Computed values

According to GFN1-xTB (tight binding), trigonal VTi2CN2 [P-3m1, trigonal] (-1.6% axial strain in the [0001] direction) has a strain energy per atom of 2.061 meV per atom and a uniaxial tensile stress (negative in compression) of -4.917 GPa.
According to PBE, rhombohedral GaP [R-3m, rhombohedral] (ε_biax = +1.5% in the (0001) plane) has a strain energy per atom of 5.062 meV per atom and an avg. in-plane stress (+ = tension) of 2.418 GPa.
At the LDA level, tetragonal SnPbSeTe [P4/mmm, tetragonal] (shear strain of +2.4% between the [110] and [001] directions) shows a strain energy per atom of 0.964 meV per atom and a shear stress τ of 0.443 GPa.
According to rigid-ion Morse (force field), monoclinic GeSi2O6 [C2, monoclinic] (+0.75% axial strain in the [001] direction) has a strain energy per atom of 0.183 meV per atom and a uniaxial tensile stress (negative in compression) of 0.576 GPa.
At the rev-vdW-DF2 level, SnSb2Se2Te2 [R3m] (+3% uniaxial strain along [1-100]) shows a strain energy per atom of 4.082 meV per atom and a uniaxial tensile stress (negative in compression) of 1.481 GPa.
At the CHGNet 0.3.0 (machine-learned potential) level, CdHfAs2O8 [I-4m2] (-1.6% biaxial strain in the (001) plane) shows a strain energy per atom of 3.358 meV per atom and an avg. in-plane stress (+ = tension) of -2.923 GPa.
At the EAM (force field) level, cubic ZrCu [Pm-3m, cubic] ([110] axis strained by +1.6%, remaining dimensions unchanged) shows a strain energy per atom of 2.696 meV per atom and a uniaxial tensile stress (negative in compression) of 3.148 GPa.
At the r2SCAN level, trigonal MoW2TaN4 [P-3m1, trigonal] ((0001)-plane biaxial strain: -2.4%, cell clamped out of plane) (remark: doubtful) shows a strain energy per atom of 34.34 meV per atom.
At the LDA level, GaAl4As5 [R3m] (-1.2% uniaxial strain along [0001]) shows a strain energy per atom of 1.349 meV per atom and a uniaxial tensile stress (negative in compression) of -1.615 GPa.
At the PET-OMAD-S (machine-learned potential) level, hexagonal Ni3La7 [P63mc, hexagonal] (shear strain of +3% between the [11-20] and [0001] directions) shows a strain energy per atom of 0.199 meV per atom and a shear stress τ of 0.137 GPa.
At the rev-vdW-DF2 level, hexagonal MoSeTe [P-6m2, hexagonal] (shear strain of +5.4% between the [11-20] and [1-100] directions) shows a strain energy per atom of 11.83 meV per atom and a shear stress τ of 3.031 GPa.
At the bond-order (force field) level, ZnTe [F-43m] (+2% biaxial strain in the (111) plane) shows a strain energy per atom of 6.230 meV per atom and an avg. in-plane stress (+ = tension) of 1.734 GPa.
According to PBE+D3(BJ), Mg4H2O5 [P-3m1] (+1.5% uniaxial strain along [1-100], other dimensions held) has a strain energy per atom of 1.491 meV per atom and a uniaxial tensile stress (negative in compression) of 3.721 GPa.
According to PBE, orthorhombic BaGe [Cmcm, orthorhombic] (-2% axial strain in the [001] direction) (remark: doubtful: it includes the strain energy of another functional's geometry) has a strain energy per atom of 7.661 meV per atom.
According to PET-OMAD-S (machine-learned potential), trigonal GaInN2 [P3m1, trigonal] (ε_biax = +1.5% in the (11-20) plane) has a strain energy per atom of 5.246 meV per atom and an avg. in-plane stress (+ = tension) of 4.173 GPa.
According to r2SCAN, BaZnF4 [Cmc21] (+1% uniaxial strain along [100]) has a strain energy per atom of 0.363 meV per atom and a uniaxial tensile stress (negative in compression) of 0.792 GPa.
According to LDA, MgZn2O3 [P3m1] (+2.25% biaxial strain in the (0001) plane, other dimensions held) has a strain energy per atom of 12.33 meV per atom and an avg. in-plane stress (+ = tension) of 7.322 GPa.
According to MACE-MPA-0+D3(BJ) (machine-learned potential), orthorhombic GaB3N2P2 [Imm2, orthorhombic] (ε_biax = -0.8% in the (010) plane) (remark: doubtful: it relaxed to a cell whose proportions differ from the given one's by over 8%) has a strain energy per atom of 1.150 meV per atom and an avg. in-plane stress (+ = tension) of -1.583 GPa.
According to EAM (force field), monoclinic Mo3W2Ta [Pm, monoclinic] ([100] axis strained by +1.5%, remaining dimensions unchanged) has a strain energy per atom of 4.704 meV per atom and a uniaxial tensile stress (negative in compression) of 6.130 GPa.
At the PET-OMat-S+D3(BJ) (machine-learned potential) level, B20 CoSi ((111)-plane biaxial strain: +2.4%, cell clamped out of plane) shows a strain energy per atom of 19.86 meV per atom and an avg. in-plane stress (+ = tension) of 11.88 GPa.
At the PBEsol level, tetragonal SnSi5 [I-4m2, tetragonal] (-2.4% axial strain in the [100] direction) shows a strain energy per atom of 5.598 meV per atom and a uniaxial tensile stress (negative in compression) of -3.351 GPa.
At the r2SCAN level, cubic perovskite TaNaO3 (ε_biax = +2% in the (001) plane) shows a strain energy per atom of 15.00 meV per atom and an avg. in-plane stress (+ = tension) of 9.572 GPa.
According to PET-OMAD-S+D3(BJ) (machine-learned potential), AgAlSSe [R3m] (+3% biaxial strain in the (0001) plane, other dimensions held) has a strain energy per atom of 17.26 meV per atom and an avg. in-plane stress (+ = tension) of 4.006 GPa.
According to r2SCAN, alpha-quartz SiO2 [P3221] (+1.6% biaxial strain in the (0001) plane, other dimensions held) has a strain energy per atom of 1.271 meV per atom and an avg. in-plane stress (+ = tension) of 1.426 GPa.
According to r2SCAN, C54 TiSi2 (ε_biax = -2.4% in the (010) plane) (remark: doubtful: it includes the strain energy of another functional's geometry) has a strain energy per atom of 15.75 meV per atom.
According to PET-OMAD-S (machine-learned potential), Ir2PtNiSi4 [Pm] (-1.6% biaxial strain in the (100) plane) has a strain energy per atom of 7.560 meV per atom and an avg. in-plane stress (+ = tension) of -5.561 GPa.
According to PBE, tetragonal Ti5PbBa4O15 [P4/mmm, tetragonal] ([110] axis strained by -1.5%, remaining dimensions unchanged) has a strain energy per atom of 3.135 meV per atom and a uniaxial tensile stress (negative in compression) of -4.849 GPa.
According to PET-MAD-S 1.6+D3(BJ) (machine-learned potential), rhombohedral Al2ScGaO6 [R3, rhombohedral] (ε_biax = -2.25% in the (0001) plane) has a strain energy per atom of 15.52 meV per atom and an avg. in-plane stress (+ = tension) of -11.99 GPa.
At the PBEsol level, rutile HfO2 [P42/mnm] (+3% uniaxial strain along [110]) shows a strain energy per atom of 13.21 meV per atom and a uniaxial tensile stress (negative in compression) of 11.04 GPa.
At the PET-OMat-S (machine-learned potential) level, trigonal Ge11C [P3m1, trigonal] (ε_biax = -0.8% in the (0001) plane) shows a strain energy per atom of 1.294 meV per atom and an avg. in-plane stress (+ = tension) of -1.208 GPa.
At the rigid-ion Morse (force field) level, ScAl3O6 [Cm] (+2.4% biaxial strain in the (100) plane) shows a strain energy per atom of 10.05 meV per atom and an avg. in-plane stress (+ = tension) of 6.610 GPa.
According to PET-OMat-S (machine-learned potential), orthorhombic WTiAs2 [Imm2, orthorhombic] (ε_biax = +1% in the (010) plane) has a strain energy per atom of 2.162 meV per atom and an avg. in-plane stress (+ = tension) of 2.101 GPa.